Computed values

When LiScBi<sub>2</sub>O<sub>7</sub> (C2, no. 5) is calculated with DFT (PBE), the effective mass of electrons is 0.50 m0.
When Pb2ZrTiO6 (R3m) (-3% uniaxial strain along [0001], other dimensions held) is calculated with DFT (PBEsol) (remark: doubtful), the effective mass of electrons is 1.09 m0.
We ran vdW-DF-cx on hexagonal BN (+2.4% biaxial strain parallel to (0001)) and found that its effective mass of electrons is 0.43 m0.
We ran DFT (PBEsol) on In<sub>2</sub>GaAl<sub>3</sub>N<sub>6</sub> (Cm, no. 8) and found that its effective mass of electrons is 0.20 m0.
When Y<sub>2</sub>SnSiO<sub>7</sub> (Cm, no. 8) is calculated with BLYP+U, the effective mass of electrons is 0.55 m0.
When AgBO<sub>2</sub> (P2<sub>1</sub>/c, no. 14) is calculated with DFT (PBEsol), the effective mass of electrons is 0.53 m0.
When NaBiTi<sub>2</sub>O<sub>6</sub> (P4/mmm, no. 123) is calculated with DFT (PBE), the effective mass of electrons is 0.70 m0.
When RbAu2Br3 (Cmcm) is calculated with DFT (PBE), the effective mass of electrons is 0.45 m0.
We ran DFT (PBE) on ordered Mg<sub>0.4</sub>Zn<sub>0.6</sub>O (R-3m, no. 166) (at p = 6 GPa) and found that its effective mass of electrons is 0.26 m0.
We ran DFT (PBEsol) on SnSi<sub>6</sub>C<sub>7</sub> (R3m, no. 160) (uniaxial strain ∥ [0001]: -1.5%) and found that its effective mass of electrons is 0.39 m0.
We ran DFT (PBEsol) on Al<sub>3</sub>P<sub>2</sub>As (Imm2, no. 44) (remark: doubtful) and found that its effective mass of electrons is 0.32 m0.
When BeSO4 (F-43m) is calculated with r2SCAN meta-GGA, the effective mass of electrons is 0.69 m0.